Q: What does transition-state theory on optB88-vdW//r²SCAN+rVV10 (no better than guessing on published processes) give for the initial uptake of dichlorobis(cyclopentadienyl)hafnium with no inhibitor on clean molybdenum (110) versus OH-terminated amorphous SiO2 (4.1 OH/nm²) (precursor partial pressure 10 Pa) (remark: r2SCAN+rVV10 missed its lab check on sticking probabilities; first steps on ideal surfaces, not a film's selectivity; one patch of a glass that a learned potential made; the limits are for a further step that takes 1 s or no time; the reference surface relaxed to a lower form; the slab has a lower form; this approach missed its lab check on selectivity; uptake on Mo(110) may be too high; uptake on SiO2 may be too low)?
A: The minimum log10 ratio of the uptake rate on Mo(110) to that on SiO2 at 150 °C is 0.0 and the upper bound on log10 of the uptake-rate ratio, Mo(110) to SiO2, at 150 °C is 1.1.

Task: estimate the LAK on r²SCAN geometries result for an O atom (neighbours Ga at 1.90 Å (which has 3 O), Ga at 1.91 Å (4 O), Zn at 2.03 Å (4 O), Zn at 2.36 Å (4 O); 2.59 Å from the defect) at an O vacancy (charge +1; the missing O was bonded to 2 Ga and 1 Zn; nearest metals Ga at 1.7 Å, Ga at 1.7 Å, Zn at 2.0 Å, Zn at 3.1 Å and Zn at 3.5 Å) in In-Ga-Zn oxide (amorphous, 1:3:6 metal atomic ratio) (remark: not checked against measurements; a learned potential made the glass; this form is never the stable one in HSE06).
Answer: ¹⁷O isotropic hyperfine coupling constant -83.0 MHz, ¹⁷O hyperfine coupling A_xx (smallest-magnitude principal value) -75.0 MHz, principal ¹⁷O HFCC (middle in magnitude) -75.0 MHz and ¹⁷O hyperfine principal value (largest in magnitude) -99.0 MHz